Calculated properties

At the DFT-r2SCAN level, Rb₂BiOF₅ (space group I4mm, No. 107) shows a mean clamped-ion dielectric constant of 2.182 and a mean long-wavelength refractive index of 1.477.

According to DFT-r2SCAN, WMo₂Pt (space group P4₂/mmc, No. 131) has a D_calc of 15.24 g cm⁻³, an average distance from each atom to its closest neighbor of 2.562 Å, a unit-cell parameter a of 4.972 Å, a c-axis length of 5.031 Å and an average of the 14 shortest interatomic distances from the W site of 2.898 Å.

At the DFT (LDA) level, Sc₃As₂S (space group P3̄m1, No. 164) shows a N(E) within ~0.2 eV of EF of 0.293 states/eV per atom.

At the DFT-r2SCAN level, LiS₂ (space group P2₁/c, No. 14) shows a lowest optical phonon frequency at Γ (imaginary shown as negative) of -78.86 1/cm.

According to PET-OMat-S (machine-learned potential), Y₂AlSi₃ (space group Imm2, No. 44) has a GH of 32.72 GPa, an isotropic Young's modulus in the Voigt–Reuss–Hill (VRH) scheme of 86.30 GPa, a polycrystalline Poisson's ratio ν (Hill average) of 0.319, an aggregate compressional wave velocity VP of 5.506 km s⁻¹, an aggregate shear-wave velocity VS of 2.841 km s⁻¹ and an elastic Debye temperature θD of 350.5 K.

According to DFT (LDA), ScAgGa₂ (space group Fm3̄m, No. 225) has a theoretical energy band gap of 0.00 eV.

At the DFT-PBEsol level, CdGa₄Sb₄Te (space group R3m, No. 160) (at the lattice parameters of CdGa₄Bi₄Te) shows a lowest optical phonon frequency at Γ (imaginary shown as negative) of 28.84 1/cm.

According to r2SCAN+SOC, SrLaPd6Au4 (space group Immm) has a cell volume per atom of 19.5 A^3/atom.